| Formula | Symmetry | Theory | Result |
|---|---|---|---|
| monoclinic Bi$_2$Br$_4$ICl | Cm, No. 8 | LDA | Voigt–Reuss–Hill shear modulus 6.08 GPa; Young's modulus (Voigt–Reuss–Hill average) 15.87 GPa; Hill-averaged Poisson ratio 0.305 |
| orthorhombic Ga$_3$AlBP$_5$ | Imm2, No. 44 | PET-MAD-S 1.6 (machine-learned potential) | Voigt–Reuss–Hill shear modulus 61.53 GPa; Young's modulus (Voigt–Reuss–Hill average) 150.9 GPa; Hill-averaged Poisson ratio 0.226; empirical Vickers hardness estimate 9.291 GPa; polycrystalline longitudinal sound velocity 6.925 km/s; aggregate shear-wave velocity V$_S$ 4.121 km/s |
| tetragonal TiRu$_4$Zn$_2$Ge | P4/mmm, No. 123 | PET-OMat-S (machine-learned potential) | Voigt–Reuss–Hill shear modulus 83.58 GPa; Young's modulus (Voigt–Reuss–Hill average) 219.6 GPa; elastic constant C$_{11}$ 313.9 GPa; elastic constant C$_{12}$ 118.3 GPa; elastic constant C$_{13}$ 154.7 GPa; elastic constant C$_{33}$ 284.2 GPa |
| tetragonal ScPt$_2$Sn | I4/mmm, No. 139 | PET-OMAD-S (machine-learned potential) | Voigt–Reuss–Hill shear modulus 21.81 GPa; Young's modulus (Voigt–Reuss–Hill average) 62.37 GPa; elastic constant C$_{11}$ 212.6 GPa; elastic constant C$_{12}$ 84.19 GPa; elastic constant C$_{13}$ 146.4 GPa; elastic constant C$_{33}$ 152.0 GPa |
| cubic MgIn$_3$ | Pm$\bar{3}$m, No. 221 | PET-OMAD-S (machine-learned potential) | Voigt–Reuss–Hill shear modulus 8.70 GPa; Young's modulus (Voigt–Reuss–Hill average) 24.47 GPa; elastic constant C$_{11}$ 52.99 GPa; elastic constant C$_{12}$ 39.05 GPa; elastic constant C$_{44}$ 10.08 GPa; Hill-averaged Poisson ratio 0.407 |
| cubic Cd$_4$Se$_3$O | P$\bar{4}$3m, No. 215 | PBEsol | Voigt–Reuss–Hill shear modulus 13.47 GPa; Young's modulus (Voigt–Reuss–Hill average) 37.65 GPa; maximum zone-centre phonon frequency ω$_{max}$ of the modelled cell 350.9 cm⁻¹; energy relative to the composition-weighted average of CdSe and CdO in their F$\bar{4}$3m forms 60.30 meV/atom; Hill-averaged Poisson ratio 0.398; polycrystalline longitudinal sound velocity 3.667 km/s |
| La2In2SiGe3 | P3m1 | MACE-MPA-0 (machine-learned potential) | Voigt–Reuss–Hill shear modulus 19.45 GPa; Young's modulus (Voigt–Reuss–Hill average) 52.51 GPa; maximum zone-centre phonon frequency ω$_{max}$ of the modelled cell 195.1 cm⁻¹; energy relative to the composition-weighted average of LaInSi$_2$ and LaInGe$_2$ in their P$\bar{3}$m1 forms -1.105 meV/atom; Hill-averaged Poisson ratio 0.350; polycrystalline longitudinal sound velocity 3.666 km/s |
| V4InSiC2 | P-6m2, No. 187 | MACE-MPA-0 (machine-learned potential) | Voigt–Reuss–Hill shear modulus 85.21 GPa; Young's modulus (Voigt–Reuss–Hill average) 218.3 GPa; elastic constant C$_{11}$ 297.8 GPa; elastic constant C$_{12}$ 113.8 GPa; elastic constant C$_{13}$ 106.3 GPa; elastic constant C$_{33}$ 250.9 GPa |
| ScNi5Al4 | P4/mmm | MACE-MPA-0 (machine-learned potential) | Voigt–Reuss–Hill shear modulus 57.73 GPa; Young's modulus (Voigt–Reuss–Hill average) 153.3 GPa; elastic constant C$_{11}$ 183.9 GPa; elastic constant C$_{12}$ 135.3 GPa; elastic constant C$_{13}$ 123.8 GPa; elastic constant C$_{33}$ 203.5 GPa |
| InGaSTe | P-3m1 | rVV10 | Voigt–Reuss–Hill shear modulus 13.33 GPa; Young's modulus (Voigt–Reuss–Hill average) 34.53 GPa; elastic constant C$_{11}$ 55.63 GPa; elastic constant C$_{12}$ 22.34 GPa; elastic constant C$_{13}$ 15.84 GPa; elastic constant C$_{33}$ 38.93 GPa |
| orthorhombic NbVAl | Imma, No. 74 | PET-OMat-S (machine-learned potential) | Voigt–Reuss–Hill shear modulus 76.99 GPa; Young's modulus (Voigt–Reuss–Hill average) 197.9 GPa; Hill-averaged Poisson ratio 0.285; polycrystalline longitudinal sound velocity 6.541 km/s; aggregate shear-wave velocity V$_S$ 3.585 km/s; Debye temperature from elastic constants 474.4 K |
| cubic monocalcium gallate (CaGa$_2$O$_4$) | Fd$\bar{3}$m, No. 227 | PET-OMAD-S (machine-learned potential) | Voigt–Reuss–Hill shear modulus 41.94 GPa; Young's modulus (Voigt–Reuss–Hill average) 115.4 GPa; elastic constant C$_{11}$ 185.4 GPa; elastic constant C$_{12}$ 139.2 GPa; elastic constant C$_{44}$ 62.52 GPa; Hill-averaged Poisson ratio 0.376 |